With B3LYP-D4/C-PCM, we obtain for the intermediate state in Sc-N bond cleavage by H3PO4(aq) in ScN modeled as the cluster Sc(OH)2(H2O)-NHSc(OH)2(H2O) (3 further explicit waters, etchant at 1 mol/L, a path on which the metal first binds the new group; at this point: with the bond whole and a new group other than water on the metal) a scandium–nitrogen separation along the bond to the leaving group of 2.185 Å.
With ωB97X-D3(BJ), we obtain for the reactant complex of the gas-phase ligand exchange Sc(N(CH3)2)3 + SiH2Cl2 → Sc(N(CH3)2)2Cl + SiH2ClN(CH3)2 (singlet) an interatomic distance R(Sc-N) for the bond cleaved during the reaction of 2.21 Å, a bond order (Mayer) of the Sc–N bond broken on going from reactants to products of 0.38, an interatomic distance R(Si-Cl) for the bond cleaved during the reaction of 2.10 Å, a bond order (Mayer) of the Si–Cl bond broken on going from reactants to products of 1.09, a r(Sc–Cl) for the bond made in the reaction of 3.98 Å and a Mayer bond order for the scandium–chlorine bond established in the course of the reaction of 0.04.
Calculations on an intermediate of the gas-phase ligand exchange Sc(Me-amd)3 + AlH3 → ScH(Me-amd)2 + AlH2(Me-amd) (singlet, with both the old and the new bonds; Me-amd: N,N'-dimethylacetamidinate) with ωB97X-D3(BJ) yield an interatomic distance R(Sc-N) for the bond cleaved during the reaction of 2.21 Å, a bond order (Mayer) of the Sc–N bond broken on going from reactants to products of 0.68, an interatomic distance R(Al-H) for the bond cleaved during the reaction of 1.64 Å, a bond order (Mayer) of the Al–H bond broken on going from reactants to products of 0.66, a r(Sc–H) for the bond made in the reaction of 2.08 Å and a Mayer bond order for the scandium–hydrogen bond established in the course of the reaction of 0.29.
Calculations on the transition state of the gas-phase ligand exchange Sc(Me-amd)Cp2 + Si2H6 → ScHCp2 + CH3NC(CH3)N(CH3)SiH2SiH3 (singlet path, step 1 of 2; Me-amd: N,N'-dimethylacetamidinate) with ωB97X-D3(BJ) yield an interatomic distance R(Sc-N) for the bond cleaved during the reaction of 2.18 Å, a bond order (Mayer) of the Sc–N bond broken on going from reactants to products of 0.84, an interatomic distance R(Si-H) for the bond cleaved during the reaction of 1.51 Å, a bond order (Mayer) of the Si–H bond broken on going from reactants to products of 0.72, a r(Sc–H) for the bond made in the reaction of 2.08 Å and a Mayer bond order for the scandium–hydrogen bond established in the course of the reaction of 0.22.